m-HfO2, complex of a La-on-Hf substitution and a W-on-Hf substitution, charge +1 by r2SCAN meta-GGA => QTAIM charge of a single O atom 3.1 Å away from the defect centre -1.27 e, QTAIM charge of a single O atom 3.2 Å away from the defect centre -1.35 e, QTAIM charge of a single O atom 3.3 Å away from the defect centre -1.27 e, QTAIM charge of a single Hf atom 3.4 Å away from the defect centre 2.66 e, QTAIM charge of a single O atom 3.6 Å away from the defect centre -1.34 e, QTAIM charge of a single O atom 3.7 Å away from the defect centre -1.28 e
hexagonal La2O3 (P-3m1), Cu on La's site, charge -2, atom: O with 1 Cu at 1.85 Å and 3 La at 2.39 to 2.46 Å, 1.8 Å from the defect by r2SCAN meta-GGA => O Bader charge q (ground state) -1.31 e, Bader charge difference Δq of O (defective minus pristine crystal) 0.06 e
hydroxylated α-cristobalite SiO2(101) (single silanols, 4.9 OH/nm²), O atom (in C13H17O4Zr; bonded to C and Zr; accepting 2 H bonds from O) of the adsorbed product of the step O-Zr(MeCp)2(OMe)* + O3 → O-Zr(MeCp)(OMe)(MeCpO3)* (earlier: Zr(MeCp)2Me(OMe) binds at O-H and loses Me as CH4), coverage 0.61 per nm² by r2SCAN on r2SCAN+rVV10 geometries (remark: the product may have lower forms) => ground-state QTAIM charge of O -1.23 e, Bader charge on core-ionised O, counting the hole's positive charge -0.73 e, change in adsorbate Bader electron population from the ground state to the core-hole state (overestimates electron transfer) 0.13